- gas-phase reaction AlH2(CH3CH(CH3)O) → AlH3 + CH3C(CH3)O: optB88-vdW//PBE0-D3(BJ) (remark: the same calculation in ωB97M-V missed its lab check on main-group barriers; the saddle lies below the separated products) ΔH‡ at 298 K for one step 113.0 kJ mol⁻¹
- non-crystalline Al2O3 carrying 7.2 OH per nm² of surface, O atom (in CH3O3S; bonded to S, and to Al of the surface) of reacted MeSO3H (split into CH3O3S (on Al) and H (on O)), surface concentration Γ = 0.90 nm⁻²: r²SCAN ΔSCF on r²SCAN+rVV10 geometries (remark: its lab check passed, but had no case like this; one small patch, and a learned potential made the glass; the surface is metastable, as it has a lower form; other products may be lower) O 1s XPS binding energy referred to the vacuum level of the surface before adsorption and calibrated to a single measured peak 537.75 eV, E_B(O 1s) − E_B(substrate O 1s) 1.72 eV, initial-state term of ΔE_B(O 1s) relative to the substrate line 1.22 eV, core-hole screening contribution to the O 1s BE shift relative to the substrate signal 0.50 eV
- gas-phase dissociative ionization e⁻ + GeMeF2 → GeMeF + F⁺ + 2 e⁻: B2GP-PLYP-D3(BJ)//ωB97X-D3(BJ) (remark: not checked against measurements) thermochemical threshold at 0 K 21.25 eV
- gaseous Mo(O)EtCl, name: chloro(ethyl)oxomolybdenum: ωB97M-V//ωB97X-D3(BJ) (remark: a ground state's spin is unsure) electronic energy difference (triplet minus singlet) 0.04 eV
- monoclinic HfO2, complex formed by silicon substituting for hafnium and a vacant oxygen site (SiHf–VO), charge +1, spin 1/2, on the O site with 3 Hf at a mean 2.08 Å, about C1 symmetry, nucleus: O with 4 Hf at 2.11 to 2.30 Å, 2.11 Å from the atom with the most spin: r²SCAN on HSE06 geometries (remark: this charge is never the stable one; in a test radical the isotropic part was over 25% off the all-electron value) ¹⁷O hyperfine coupling (A_xx + A_yy + A_zz)/3 -13.1 MHz, anisotropic part b of the ¹⁷O hyperfine interaction (A∥ = a_iso + 2b) -1.95 MHz
- amorphous InGaZnO4 of low density (4.75 g/cm³), O atom (bonded to 2 In and 1 Ga at 1.84 to 2.15 Å), defect-free, quenched sample 2: LAK on r²SCAN geometries (remark: such values missed their lab check; a learned potential made the glass) C_Q (e²qQ/h) of ¹⁷O 5.21 MHz
- Heusler Ni2HfAl: LAK (remark: not checked against measurements) specific Sharvin conductance, (001) plane 0.671 ×10¹⁵ S/m², specific Sharvin conductance, (110) plane 0.770 ×10¹⁵ S/m², specific Sharvin conductance, (111) plane 0.830 ×10¹⁵ S/m², direction-averaged specific Sharvin conductance 0.768 ×10¹⁵ S/m²
- O interstitial near the amorphous HfO2/amorphous InGaZn4O7 interface, 7.1 Å from interface 1 on the amorphous InGaZn4O7 side, bonds to 1 In, 1 O, 1 Zn in charge state 0 and to 1 Ga, 1 In, 1 Zn in charge state -2: HSE (remark: one site in one model; the defect moves or rebonds away from this site; not converged with the cell's size; this method missed its lab check) defect effective U parameter centered on charge state -1 -0.84 eV
- clean C54-TiSi2(001) surface, RuO4 adsorbed, cell footprint 1.57 nm²: r²SCAN+rVV10 (remark: includes a rearrangement of the surface; the adsorbed molecule has a nearly broken bond; the slab has a lower form) change in the cell's dipole moment on adsorption (positive if its positive end points outward) -0.49 e Å, ΔΦ 0.54 eV, adsorption-energy ZPE correction 0.03 eV, harmonic adsorption entropy at 250 °C and 1 bar -185 J/(mol K)
- polar orthorhombic (Pca21) HfO2 with Mg on 3.12% of the cation sites and compensating vacancies on 1.56% of the O sites, (111) film, -1% biaxial strain, Hf31MgO63 SQS cell, homogeneous polarization switching via Pbcm with O crossing the cation planes: DFT-LDA (remark: not checked against measurements) polarisation switching barrier 152.3 meV per formula unit, energy of the switched state referenced to the as-built state, dopants staying on the same sites 0.3 meV per formula unit, ferroelectric polarization P_s along c, half of the total reversal 2P_s 65.5 μC/cm2
- [Ti(C6H11NO4)(OH)2]⁰(aq), distorted octahedral, singlet, ligand bound by 1 alcohol O, 1 alcohol OH, 1 amine N and 1 carboxyl O, protonated at coordinated alcohol O; ligand, in any protonation state: bicinate: ωB97M-V/SMD//B3LYP-D4 with no outer waters HOMO level -10.131 eV, LUMO energy (may be a diffuse state) 0.622 eV, ΔE_solv (continuum model) -151.0 kJ mol⁻¹, total dipole μ_tot 15.45 D
- aqueous cleavage of the Si-O bond of Si-OH at a corner of the cube Si8O12, whose other corners bear H (a cluster model of SiO2) by HF, microsolvated by 3 extra waters, 1 mol/L etchant, associative route: ωB97M-V/SMD//B3LYP-D4 (remark: this method missed its lab check) overall free-energy barrier ΔG‡ (25 °C, largest climb from the reactants or any earlier minimum) 45.0 kJ mol⁻¹, log10(k_Eyring/s⁻¹) per bond at 25 °C with 1 mol/L etchant 4.9, log k_2 (Eyring, per bond, k_2 in M⁻¹ s⁻¹, 25 °C, infinite dilution) 4.9
- non-crystalline SiO2 with 4.1 surface OH groups per square nanometer, (cyclopentadienyl)tris(dimethylamido)hafnium adsorbed on a full inhibitor layer of bis(dimethylamino)dimethylsilane (bound by SiMe2(NMe2)2 + H* → SiC4H12N* + C2H7N; 2.1 per nm²), less one molecule per cell,, cell footprint 1.45 nm²: transition-state theory on rev-vdW-DF2//r²SCAN+rVV10 (remark: not checked against measurements; one patch of a glass that a learned potential made; the reference layer relaxed to a lower form; the slab has a lower form; with estimated vibrations) Arrhenius desorption activation energy of the intact molecule at 250 °C 0.69 eV, log10 k_des (k_des in s⁻¹) for desorption of the intact molecule at 150 °C 10.8, log10 k_des (k_des in s⁻¹) for desorption of the intact molecule at 250 °C 12.4
- V_O containing one H in amorphous In_1Ga_3Zn_6O_x, average over sites: HSE06 (relaxed in HSE06) (remark: a learned potential made the glass; not checked against measurements) minimum one-step migration barrier of H from a metal cation to a lattice oxygen, giving OH, in the +1 charge state 1.26 eV, smallest activation energy for an elementary H jump between metal cations, charge state +1 1.48 eV
- bare β-Si3N4 (0001) surface, C atom (bonded to 3 H and C; C-C 1.48 Å) of intact adsorbed acetylacetone (enol), surface concentration Γ = 0.67 nm⁻²: r²SCAN+rVV10 (remark: the surface is metastable, as it has a lower form; at best metastable, as a reacted form is lower) length of the shortest carbon–hydrogen bond 1.09 Å, longest C–H bond 1.10 Å, height relative to the topmost heavy atom of the surface before adsorption 2.8 Å
- pseudomorphic ruthenium on gold (110): rev-vdW-DF2 (remark: the same calculation in r2SCAN+rVV10 missed its lab check on wetting) ΔE per atom for adding monolayer 1 from unstrained bulk metal (< 0 for wetting) 2.15 eV, formation energy per atom of monolayer 2 relative to the unstrained bulk metal 0.45 eV, Δγ = (E_ML/sub − E_sub − N E_bulk)/A 2.85 J/m2, energy released per atom on forming the first monolayer from free gas-phase atoms (positive if exothermic) 5.01 eV, energy per atom to bury the first monolayer beneath the top substrate layer -0.56 eV
- 4H-SiC [P63mc], Mg on C's site, 4H polytype, quasi-cubic (k) C site, charge +2, 2 unpaired electrons, Mg relaxed off the site, no free-carrier scattering, 1e20 defects/cm³, averaged over directions: HSE06 (partly with r²SCAN force constants) + T-matrix and Boltzmann transport (remark: the same calculation in r2SCAN missed its lab check on dopants that give free carriers; the defect's scattering is probably a little low; leaves out scattering by the defect's spin or reorientation; may not be converged in the phonon mesh; from a small supercell, whose images affect the defect strongly) lattice thermal conductivity at 300 K with a boundary scattering length of 20 nm 22.2 W/(m·K), lattice thermal conductivity at 300 K with a boundary scattering length of 100 nm 43.5 W/(m·K), lattice thermal conductivity at 300 K with a boundary scattering length of 1000 nm 74.4 W/(m·K)
- substitutional N at the O site in a-InGaZnO with In:Ga:Zn = 4:2:3, average over sites, Fermi energy at the conduction band bottom, with respect to ½N2 and ½O2: HISS (remark: a learned potential made the glass; not checked against measurements, and a related check on crystals missed) formation energy in charge state +1 6.14 eV, formation energy in charge state -1 3.87 eV
- surface reaction SiOC(CF3)(CHC(CF3)(O))(ads) → hfac(ads) + Si(ads) on Ru(0001), hfac: hexafluoroacetylacetonate: r²SCAN+rVV10//rev-vdW-DF2 (remark: the same calculation in rev-vdW-DF2 missed its lab check) activation barrier relative to the adsorbed reactant 0.59 eV
- V_O defect in the interface region of a-HfO2 on a-InGa3Zn2O8, 1.7 Å into the amorphous InGa3Zn2O8 from interface 2, total charge +1, reaction: H in the O vacancy → the vacancy + H on a nearby anion: r²SCAN + harmonic transition-state theory (remark: one path at one site in one model; only H's modes are counted; no tunnelling; not checked against measurements) H/D KIE for the forward step at 125 °C 1.7, H/D KIE for the forward step at 400 °C 1.5, reverse H/D kinetic isotope effect at 125 °C 4.7, reverse H/D kinetic isotope effect at 400 °C 2.5
- P6_3mc ZnO with a substitutional Si_Zn concentration of 8.8×10²⁰ cm⁻³ (2.08% of Zn sites), neutral dopants in a periodic supercell, undoped r2SCAN lattice parameters, without SOC: r²SCAN (remark: not checked against measurements) Fermi level position with respect to the conduction band edge (E_F − E_c) 1.459 eV
- clean ZrSi(001) surface (CrB-type structure), single primitive cell in the surface plane, no lateral supercell: r²SCAN (remark: not checked against measurements) R_inter (fraction of electrons reflected into another band) 0.13
- diamond cubic Si [Fd-3m], B on Si's site next to Se on Si's site, charge +1, C3v symmetry, local vibrational mode: the only one, 2-fold degenerate: PBEsol at r²SCAN's lattice harmonic mode frequency ω at a supercell size of 64 sites 643 cm-1
- gaseous ZrCl3(Me-amd)⁺, doublet, cation of: trichloro(N,N'-dimethylacetamidinato)zirconium: ωB97X-D3(BJ) minimum center–ligand bond length r(Zr–Cl) 2.299 Å, longest center-to-ligand Zr–Cl distance 2.314 Å, minimum center–ligand bond length r(Zr–N) 2.305 Å, longest center-to-ligand Zr–N distance 2.326 Å, smallest Cl–Zr–Cl valence angle 109 deg, largest angle subtended at Zr by two Cl atoms 114 deg